We ran r²SCAN on InCuBaS₃ in Cmcm and found that its elastic constant (C11) is 125 GPa, its elastic constant (C12) is 39.0 GPa, its elastic constant (C13) is 31.7 GPa, its elastic constant (C22) is 83.0 GPa, its elastic constant (C23) is 39.1 GPa and its elastic constant (C33) is 98.0 GPa. When CrNb3(PO4)6 in R3 is calculated with r2SCAN+U, the elastic constant (C15) is -0.8 GPa. When Ir₄Y₅Ge₁₀ in P4/mbm is calculated with r²SCAN, the elastic constant (C11) is 230 GPa, the elastic constant (C12) is 72.3 GPa, the elastic constant (C13) is 80.5 GPa, the elastic constant (C33) is 211 GPa, the elastic constant (C44) is 45.0 GPa and the elastic constant (C66) is 71.0 GPa. We ran r²SCAN on Rh₆Y₅Ca in Immm and found that its elastic constant (C11) is 162 GPa, its elastic constant (C12) is 80.0 GPa, its elastic constant (C13) is 85.8 GPa, its elastic constant (C22) is 166 GPa, its elastic constant (C23) is 81.7 GPa and its elastic constant (C33) is 162 GPa. We ran r2SCAN+U on Sr₂MnB₂O₆ in C2/m and found that its elastic constant (C46) is 9.7 GPa. When Ba2Sc2Ge2O in I4/mmm is calculated with r2SCAN+rVV10, the elastic constant (C11) is 120 GPa, the elastic constant (C12) is 45.8 GPa, the elastic constant (C13) is 14.5 GPa, the elastic constant (C33) is 57.9 GPa, the elastic constant (C44) is 21.5 GPa and the elastic constant (C66) is 78.3 GPa. When BiCsSiS₄ in P2₁/c is calculated with r2SCAN+rVV10, the elastic constant (C11) is 42.6 GPa, the elastic constant (C12) is 7.5 GPa, the elastic constant (C13) is 22.8 GPa, the elastic constant (C22) is 35.8 GPa, the elastic constant (C23) is 10.6 GPa and the elastic constant (C33) is 39.5 GPa. We ran r²SCAN on Al₃Ni₄Sc in R3̄m and found that its elastic constant (C11) is 272 GPa, its elastic constant (C12) is 109 GPa, its elastic constant (C13) is 99.1 GPa, its elastic constant (C33) is 231 GPa, its elastic constant (C44) is 65.8 GPa and its elastic constant (C14) is -30.4 GPa. We ran r2SCAN+U+rVV10 on Re₂NiO₈ in C2/m and found that its elastic constant (C11) is 71.8 GPa, its elastic constant (C12) is 25.0 GPa, its elastic constant (C13) is 2.5 GPa, its elastic constant (C22) is 120 GPa, its elastic constant (C23) is 23.4 GPa and its elastic constant (C33) is 13.3 GPa. When AlRh₃Mg₂ in Cmmm is calculated with r²SCAN, the elastic constant (C44) is 90.5 GPa, the elastic constant (C55) is 88.2 GPa and the elastic constant (C66) is 73.9 GPa. When Hf6PtTe2 in P-62m is calculated with r²SCAN, the elastic constant (C11) is 217 GPa, the elastic constant (C12) is 97.4 GPa, the elastic constant (C13) is 100 GPa, the elastic constant (C33) is 194 GPa and the elastic constant (C44) is 67.4 GPa. We ran r²SCAN on ZrPbO₄ in I4₁md and found that its elastic constant (C11) is 350 GPa, its elastic constant (C12) is 10.3 GPa, its elastic constant (C13) is 145 GPa, its elastic constant (C33) is 337 GPa, its elastic constant (C44) is 72.9 GPa and its elastic constant (C66) is 28.1 GPa. We ran r²SCAN on Ag5GaAl6 in C2/m and found that its elastic constant (C44) is 40.4 GPa, its elastic constant (C55) is 40.3 GPa, its elastic constant (C66) is 26.0 GPa, its elastic constant (C15) is 10.7 GPa, its elastic constant (C25) is -10.3 GPa and its elastic constant (C35) is 2.4 GPa. When Ga₄InAg₃Sr₂ in P4̄m2 is calculated with r²SCAN, the elastic constant (C11) is 96.4 GPa, the elastic constant (C12) is 28.0 GPa, the elastic constant (C13) is 50.9 GPa, the elastic constant (C33) is 89.7 GPa, the elastic constant (C44) is 28.8 GPa and the elastic constant (C66) is 21.1 GPa. We ran r²SCAN on V3Ga2N in P4132 and found that its elastic constant (C11) is 369 GPa, its elastic constant (C12) is 137 GPa and its elastic constant (C44) is 127 GPa. When TiAlGe in Cmcm is calculated with r²SCAN, the elastic constant (C44) is 65.0 GPa, the elastic constant (C55) is 128 GPa and the elastic constant (C66) is 100 GPa.